Simulation summary

SiH3CH3* splitting into CH3* and SiH3* on the (112) facet of tetragonal MoSi2, Si-terminated, with 1.8 C6H6 per nm² preadsorbed (1.65 nm² surface supercell) was studied in r2SCAN+rVV10//rev-vdW-DF2 (remark: the same calculation in rev-vdW-DF2 missed its lab check on clean surfaces' barriers; an adsorbed state may be short-lived), where its reverse barrier referenced to the products adsorbed separately equals 2.25 eV.
Within optB88-vdW//rev-vdW-DF2, the surface reaction HCHO(ads) → CH2(ads) + O(ads) on Cp-covered Ir(111) (1.9 Cp nm⁻²) (1.61 nm² surface supercell) (remark: the same calculation in rev-vdW-DF2 missed its lab check on clean surfaces' barriers; an adsorbed state may be short-lived; the layer has a lower arrangement that the search missed) is found to have a reverse barrier referenced to the products adsorbed separately of 1.10 eV.
Within rev-vdW-DF2, the reaction HCOOH* + O* → HCOO* + OH* on Ru(0001) precovered with 9.8 O per nm² (1.02 nm² cell) (remark: this method missed its lab check on clean surfaces' barriers; the saddle is mainly another motion than the bond's breaking) is found to have a reverse barrier referenced to the products adsorbed separately of 0.84 eV and a TS energy shift, covered minus clean surface, gas-referenced of 0.72 eV.
Within r2SCAN+rVV10//rev-vdW-DF2, the SiH2Cl2* → SiH2Cl* + Cl* step on a CoSi(100) slab with Co/Si termination and 1.3 iPr-amd per nm² already adsorbed (1.56 nm² cell, iPr-amd: N,N'-diisopropylacetamidinate) (remark: the same calculation in rev-vdW-DF2 missed its lab check on clean surfaces' barriers; the barrier may be too high, as the path starts above the reactants' lowest state; the slab's lower magnetic state isn't used) is found to have a reverse barrier referenced to the products adsorbed separately of 1.01 eV and an Ea,app (from the gas-phase reactant) of -1.45 eV.
Within r2SCAN+rVV10//rev-vdW-DF2, the reaction HCOOH* → CHOH* + O* on Rh(111) precovered with 3.0 PF3 per nm² (1.01 nm² cell) (remark: the same calculation in rev-vdW-DF2 missed its lab check on clean surfaces' barriers; an adsorbed state may be short-lived; the barrier may be too high, as the path starts above the reactants' lowest state; the slab's lower magnetic state isn't used) is found to have a reverse barrier referenced to the products adsorbed separately of 0.85 eV.
SiH3CH3* → CH3* + SiH3* on Si-terminated Mo3Si(110) with 3.7 PF3 nm⁻² preadsorbed (1.35 nm² surface supercell) was studied in RPBE//rev-vdW-DF2 (remark: the layer rearranges into a higher form than its reference, and a lower one may exist), where its reverse barrier referenced to the products adsorbed separately equals 0.88 eV, its Ea,app (from the gas-phase reactant) equals 1.46 eV and its TS energy shift, covered minus clean surface, gas-referenced equals 1.22 eV.
the reaction Si3H8* → SiH3SiH2SiH2* + H* on Si-terminated IrSi(011) (axes b < a < c) precovered with 2.5 CH2CHCH2 per nm² (1.57 nm² cell) was studied in r2SCAN+rVV10//rev-vdW-DF2 (remark: the same calculation in rev-vdW-DF2 missed its lab check on clean surfaces' barriers; the layer rearranges into a higher form than its reference, and a lower one may exist; an adsorbate has partly split; an adsorbed state may be short-lived; the saddle has no imaginary mode on a rigid slab; the saddle is mainly another motion than the bond's breaking), where its reverse barrier referenced to the products adsorbed separately equals 2.46 eV.
Within RPBE//rev-vdW-DF2, the reaction CH3OH* + Cl* → CH3O* + HCl* on Mo(110) precovered with 8.9 Cl per nm² (1.12 nm² cell) (remark: the layer rearranges into a higher form than its reference, and a lower one may exist; the saddle has no imaginary mode on a rigid slab) is found to have a reverse barrier referenced to the products adsorbed separately of 1.13 eV.
the reaction SiH3Cl* → SiH2Cl* + H* on Si-terminated PtSi(011) (axes b < a < c) precovered with 17.7 Pt per nm² (1.58 nm² cell) was studied in RPBE//rev-vdW-DF2 (remark: an adsorbed state may be short-lived; the path may rise further; only an estimate, as no saddle converged; further bonds break past the saddle; the top lies below the separated reactants or products), where its reverse barrier referenced to the products adsorbed separately equals 1.32 eV.
the surface reaction CH3CH(CH2)CH3(a) → CH3C(CH2)CH3(a) + H(a) on the Al termination of Al3Ta(110) in the presence of 17.2 preadsorbed Al atoms per nm² (1.4 nm² surface supercell) was studied in optB88-vdW//rev-vdW-DF2 (remark: the same calculation in rev-vdW-DF2 missed its lab check on clean surfaces' barriers), where its reverse barrier referenced to the products adsorbed separately equals 0.69 eV.
the splitting of surface-bound SiH2I2 into adsorbed SiHI2 and one hydrogen adatom on the silicon-terminated (111) face of CoSi2 precovered with 9.0 chlorine atoms per square nanometer (1.12 nm² surface supercell) was studied in RPBE//rev-vdW-DF2 (remark: the surface itself rearranges; the layer rearranges into a higher form than its reference, and a lower one may exist; may include a further rebuilding of the surface), where its reverse barrier referenced to the products adsorbed separately equals 0.29 eV and its Ea,app (from the gas-phase reactant) equals 3.39 eV.
Within r2SCAN+rVV10//rev-vdW-DF2, the reaction AlH(CH3)2* → AlH(CH3)* + CH3* on Al-terminated RuAl(100) precovered with 1.9 PF3 per nm² (1.07 nm² cell) (remark: the same calculation in rev-vdW-DF2 missed its lab check on clean surfaces' barriers) is found to have a reverse barrier referenced to the products adsorbed separately of 0.27 eV, an Ea,app (from the gas-phase reactant) of -1.49 eV and a TS energy shift, covered minus clean surface, gas-referenced of -0.07 eV.
Within RPBE//rev-vdW-DF2, the reaction Si2H6* + Br* → SiH3SiH2* + HBr* on Si-terminated TaSi2(10-12) precovered with 7.9 Br per nm² (1.53 nm² cell) (remark: the surface itself rearranges; an adsorbed state may be short-lived; the layer has a lower arrangement that the search missed; the barrier may be too high, as the path starts above the reactants' lowest state; the layer rearranges into a higher form than its reference, and a lower one may exist; may include a further rebuilding of the surface) is found to have a reverse barrier referenced to the products adsorbed separately of 1.63 eV.
surface reaction SiH3CH3* → CH3* + SiH3* over Si-terminated tetragonal WSi2(112) pre-covered by 14.5 Si atoms per square nanometre (1.24 nm² surface supercell) was studied in r2SCAN+rVV10//rev-vdW-DF2 (remark: the same calculation in rev-vdW-DF2 missed its lab check on clean surfaces' barriers; the surface itself rearranges; an adsorbed state may be short-lived; the layer rearranges into a lower form than its reference; the search may have missed a lower arrangement of the layer), where its reverse barrier referenced to the products adsorbed separately equals 3.44 eV.
SiH2I2* dissociating into SiHI2* and H* on Ru/Si-terminated RuSi (CsCl type) (110) precovered with 2.1 trimethylenemethane per square nanometre (0.97 nm² cell, tmm: trimethylenemethane) was studied in RPBE//rev-vdW-DF2 (remark: the surface itself rearranges; the layer rearranges into a higher form than its reference, and a lower one may exist; the barrier may be too low, as DFT didn't follow the whole path), where its reverse barrier referenced to the products adsorbed separately equals 1.22 eV and its Ea,app (from the gas-phase reactant) equals 0.32 eV.
Within rev-vdW-DF2, the transfer of one hydrogen atom from AlH(CH3)2* to the surface, leaving Al(CH3)2*, on I-modified Al3Sc(111) (Al/Sc-terminated, 5.2 preadsorbed I/nm²) (1.16 nm² surface supercell) (remark: this method missed its lab check on clean surfaces' barriers; the layer rearranges into a higher form than its reference, and a lower one may exist) is found to have a reverse barrier referenced to the products adsorbed separately of 0.39 eV.
the AlH(CH3)2* → AlH(CH3)* + CH3* step on a mixed Al/Ir-terminated IrAl(110) slab carrying 9.8 co-adsorbed F per nm² (1.02 nm² surface supercell) was studied in rev-vdW-DF2 (remark: this method missed its lab check on clean surfaces' barriers; the surface itself rearranges; the layer rearranges into a higher form than its reference, and a lower one may exist; an adsorbed state may be short-lived; the layer has a lower arrangement that the search missed; the saddle has no imaginary mode on a rigid slab; the search may have missed a lower arrangement of the layer; may include a further rebuilding of the surface), where its reverse barrier referenced to the products adsorbed separately equals 0.63 eV.
Within optB88-vdW//rev-vdW-DF2, the reaction SiH2Cl2* → SiH2Cl* + Cl* on Ni/Si-terminated NiSi(111) with 1.9 dmap (1-dimethylamino-2-propoxide) per nm² preadsorbed (1.54 nm² cell, dmap: 1-dimethylamino-2-propoxide) (remark: the same calculation in rev-vdW-DF2 missed its lab check on clean surfaces' barriers; the layer has a lower arrangement that the search missed; the barrier may be too high, as the path starts above the reactants' lowest state; only an estimate, as no saddle converged) is found to have a reverse barrier referenced to the products adsorbed separately of 1.96 eV and an Ea,app (from the gas-phase reactant) of 0.14 eV.
Within RPBE//rev-vdW-DF2, the reaction TiBr* → Ti* + Br* on Al-terminated Al3Ti(110) precovered with 5.7 Al(CH3) per nm² (1.4 nm² cell) (remark: the layer rearranges into a lower form than its reference; an adsorbed state may be short-lived; the layer has a lower arrangement that the search missed; the barrier may be too high, as the path starts above the reactants' lowest state; the saddle has no imaginary mode on a rigid slab; counts from the reactant's rearranged layer; the top may be too high, as its layer is in a higher form than the reactant's; the search may have missed a lower arrangement of the layer) is found to have a reverse barrier referenced to the products adsorbed separately of 1.19 eV.
the reaction Si3H8* → SiH3SiH2SiH2* + H* on Si-terminated MnP-type RhSi(011) (axes b < a < c) precovered with 4.4 CH2CHCH2 per nm² (1.58 nm² surface supercell) was studied in r2SCAN+rVV10//rev-vdW-DF2 (remark: the same calculation in rev-vdW-DF2 missed its lab check on clean surfaces' barriers; a bond is so stretched that an adsorbate may be little more than its pieces; the layer rearranges into a higher form than its reference, and a lower one may exist), where its reverse barrier referenced to the products adsorbed separately equals 3.26 eV.
Si2H6* splitting into 2 SiH3* on Si-terminated NiSi2(111) precovered with 15.6 Ni per nm² (1.15 nm² surface supercell) was studied in rev-vdW-DF2 (remark: this method missed its lab check on clean surfaces' barriers; the surface itself rearranges), where its reverse barrier referenced to the products adsorbed separately equals 1.35 eV and its Ea,app (from the gas-phase reactant) equals -2.30 eV.
Within rev-vdW-DF2, Si2H6* → SiH3SiH2* + H* on the Ni-terminated (100) surface of δ-Ni2Si (b < a < c setting) with 2.9 CH2CHCH2/nm² preadsorbed (1.05 nm² surface supercell) (remark: this method missed its lab check on clean surfaces' barriers; the layer rearranges into a higher form than its reference, and a lower one may exist; an adsorbate has partly split) is found to have a reverse barrier referenced to the products adsorbed separately of 0.30 eV.
Within optB88-vdW//rev-vdW-DF2, the reaction AlCl* → Al* + Cl* on Al/Rh-terminated RhAl(110) precovered with 4.9 AlCl per nm² (1.01 nm² surface supercell) (remark: the same calculation in rev-vdW-DF2 missed its lab check on clean surfaces' barriers; an adsorbed state may be short-lived; the barrier may be too high, as the path starts above the reactants' lowest state) is found to have a reverse barrier referenced to the products adsorbed separately of 0.46 eV.